Calculated properties

DFT-r2SCAN predicts that Sr₄SnO₆ in R-3c has an optical dielectric constant calculated with r2SCAN of 3.63.
DFT-r2SCAN predicts that scandium monosulfide (ScS) in P6₃/mmc has a magnetization M of 0.00 μ_B/atom.
optB86b-vdW predicts that MgGa₂SiN₄ in Pmn2₁ has an enthalpy of formation of -0.95 eV per atom.
r2SCAN with independent particles and HSE06's gap, at 589 nm predicts that monoclinic zirconium dioxide (gap: HSE06, wavelength: 589, thickness: 500) has a refractive index n at 589 nm (below the direct band gap) of 2.16 and a double refraction at 589 nm (if that is longer than the direct-gap wavelength) of 0.087.
DFT-r2SCAN gives Hf3P in P42/n an enthalpy of formation of -0.86 eV per atom.
DFT-r2SCAN gives the (01-11) surface plane of niobium subcarbide (Nb₂C) in P-3m1 an E_vac − E_F of 4.33 eV.
DFT-r2SCAN gives the neutral oxygen vacancy in polar lithium osmate a vacancy-induced change in total magnetic moment of 0.00 Bohr magnetons.
DFT-r2SCAN gives V₃Cr₂ (001) in I4/mmm an E_vac − E_F of 3.39 eV.
DFT-r2SCAN predicts that Ta₂W₃Mo₄ in P-3m1 has a mass per unit volume of 14.80 g cm⁻³, an E_hull (compound itself excluded from the hull) of 61 meV per atom, a cohesive energy per atom of 7.00 eV per atom and a density of states at the Fermi level of 0.42 per eV per atom.
DFT-r2SCAN predicts that Hf₉W₄Se in P6₃/mmc has a minimum swap energy ΔE_swap over pairs of unlike atoms of 1.72 eV.
r2SCAN+rVV10, against HSE06's band edges gives sodium incorporated on the barium sublattice in Ba₃SiS₅ in Pnma a donor level below the CBM of 2.99 eV, an acceptor ionization energy of 0.83 eV and a min(E_T − E_V, E_C − E_T) for the deepest defect level of 0.83 eV.
DFT-r2SCAN gives Pr₂Hf₂O₇ pyrochlore a mass per unit volume of 8.09 g cm⁻³ and an E_hull (compound itself excluded from the hull) of -67 meV per atom.
DFT-r2SCAN gives Co3Ga in P63/mmc a magnetization M of 1.25 μ_B/atom.
r2SCAN+rVV10 predicts that SrInGeH (0001) in P3m1 has a surface energy γ of 0.68 J/m².
DFT-r2SCAN gives the neutral zinc vacancy in PdZnIn in Cmcm (Zn-rich chemical potentials) a ΔE_f of 0.89 eV.
DFT-r2SCAN gives fluorine in an interstitial position in ruthenium trioxide (RuO₃) in P6₃22 (remark: with one O atom pushed out of its site, with the framework broken) a binding energy (BE) of one additional F atom of -0.05 eV.
DFT-r2SCAN gives Sr₂Au₃Ge₅ in Ibam a mean energy for a set of vacant lattice sites of 0.42 eV.
DFT-r2SCAN predicts that Ti₄C₃ in C2/m has a mean atomic volume of 11.5 Å³/atom.
DFT-r2SCAN gives Na₂BeSnS₄ in I-4 a mean atomic volume of 22.4 Å³/atom.
DFT-r2SCAN predicts that aluminum potassium sulfate (KAl(SO₄)₂) in P-3m1 has a STH level depth of 2.72 eV and a self-trapping energy for holes of 1.048 eV.
DFT-HSE06 gives CaLaAlO₄ in Cmcm a theoretical band gap of 4.83 eV.
r2SCAN with spin-orbit coupling gives AuIn₅Se₈ in P-42m a relative weight of the Rashba component in the r2SCAN conduction-band-edge spin texture of 0.00 %, a proportion of conduction band edge spin polarization along one axis, r2SCAN meta-GGA of 50 %, an overall uniaxial spin fraction at the conduction band minimum in r²SCAN of 50 % and a r2SCAN VBM valley splitting of 0.000 meV.
r2SCAN+rVV10 gives the (001) surface plane of yttrium indium oxide (YInO₃) in Pnma a surface energy γ of 1.61 J/m².
r2SCAN+rVV10 predicts that the (110) surface plane of gadolinium zirconate (Gd₂Zr₂O₇) in Fd-3m (atoms: as cut, against: CdTe) has an ionization potential (semilocal DFT) of 5.71 eV and an electron affinity at the semilocal level of 2.24 eV.
G0W0 from HSE06 predicts that NbSeBr₃ in P2/c (start: HSE06) has a min. E_g^dir (G0W0, HSE06 start) of 2.34 eV and a difference between the lowest direct and fundamental band gaps (E_dir − E_g) from G₀W₀ on top of HSE06 of 0.12 eV.
DFT-r2SCAN predicts that HoSbO₄ (001) in P-1 has a surface energy γ of 1.24 J/m².
DFT-r2SCAN predicts that Sn₅Se₇ (10-1) in P2₁/m has a surface energy γ of 0.07 J/m².
As measured, In2O3 (Ia-3) has a cohesive energy of 4.49 eV per atom. As measured, In2O3 (cubic, Ia-3) has a density of 7.18 g/cm³ (298 K). r2SCAN+rVV10 gives In2O3 in Pbcn a mass per unit volume of 7.53 g cm⁻³, an E_hull (compound itself excluded from the hull) of 29 meV per atom and a cohesive energy per atom of 4.62 eV per atom.
DFT-r2SCAN predicts that Ni₃Si₄ in Pnma has a magnetization M of 0.00 μ_B/atom.
r2SCAN+rVV10 gives CrCd₁₆Sn₁₅As₂₄P₈ in P1 a theoretical band gap of 0.50 eV.
DFT-r2SCAN gives the neutral scandium vacancy in ScPt₂In₂ in Pmmn (Sc-rich chemical potentials) a ΔE_f of 3.56 eV.
DFT-r2SCAN predicts that Zr₆AlN (21-31) in R-3 has an E_vac − E_F of 4.12 eV.